Simulation summary

Formula & Space group & Functional & Remark & ΔE_f [eV atom⁻¹] \\
\hline
SnNi₂Sc₂ & Immm & vdW-DF2 & - & -0.52 \\
Al₃Cu₂NiScY₂ & Amm2 & r²SCAN & - & -0.54 \\
RuZrLiP & F4̄3m & SCAN+rVV10 & - & -0.75 \\
ScSrBa₂ & F4̄3m & LAK & - & 0.30 \\
TiMoSi2 & Pmm2 & r2SCAN+rVV10 & - & -0.39 \\
Sr2AgGa & P4/mmm & r²SCAN & - & -0.31 \\
W₂VZrN₂ & Amm2 & r²SCAN & - & -0.58 \\
Y₃LaSe₆ & Fdd2 & PET-OMAD-S (machine-learned potential) & - & -1.86 \\
V₂CGa & R3̄m & r2SCAN+SOC & - & -0.54 \\
Pd₂Rb₃KH₄ & Amm2 & r²SCAN & - & -0.30 \\
SrPdCu2 & R-3m & HSE06 & doubtful: it includes the strain energy of another functional's geometry & -0.28 \\
Al2AuCu9 & P-3m1 & MACE-MPA-0 (machine-learned potential) & - & -0.12 \\